Computed values

Calculations on alpha-lithium aluminate in R$\bar{3}$m with derived from AFQMC on cohesion (with the RPA's size correction) yield a correlation component E$_{coh}$^corr of the cohesive energy of 1.71 eV per atom.

With derived from AFQMC on cohesion (with the RPA's size correction), we obtain for CuMg2GaS4 in I-42m a correlation component E$_{coh}$^corr of the cohesive energy of 1.38 eV per atom.

Calculations on BCuHg$_2$S$_4$ in I$\bar{4}$ with derived from AFQMC on cohesion (with the RPA's size correction) yield a correlation component E$_{coh}$^corr of the cohesive energy of 1.58 eV per atom.

With derived from AFQMC on cohesion (with the RPA's size correction), we obtain for CsAlO$_2$ (cesium aluminate) in Fd$\bar{3}$m a correlation component E$_{coh}$^corr of the cohesive energy of 1.76 eV per atom.